Computed values

Formula; Symmetry; Case; Functional; Remark; Result
InGaZnO4 in a low-density amorphous state at 5.24 g/cm³; -; "Zn atom (bonded to 4 O; 2.56 Å from the defect) at interstitial H (charge -1; as a hydroxyl; nearest metals Zn at 2.4 Å, Zn at 2.5 Å, Zn at 2.6 Å, In at 3.1 Å and Ga at 3.3 Å)"; LAK on r2SCAN geometries; "such values missed their lab check; a learned potential made the glass; metals trap two of the electrons, and in HSE06 such forms are almost never as stable as charge +1; includes a lasting rearrangement of the glass"; quadrupole coupling C_Q of ⁶⁷Zn -32.0 MHz
alpha-quartz O2Si; P3_221, no. 154; Zn_Si; DD-RSH-CAM; this charge state isn't settled; "distance from the Zn atom to its nearest neighbour, O (charge +3) 1.92 Å; displacement of the Zn atom from the lattice site (charge +3) 2.22 Å; distance from the Zn atom to its nearest neighbour, O (charge +2) 1.82 Å; displacement of the Zn atom from the lattice site (charge +2) 2.02 Å; distance from the Zn atom to its nearest neighbour, O (charge 0) 1.79 Å; displacement of the Zn atom from the lattice site (charge 0) 0.46 Å"